Computed values

formula; space group; case; functional; E_vac − E_F [eV]
CaYPt2; P4/mmm; (110) surface, 12.2 Å film; DFT-PBEsol; 3.20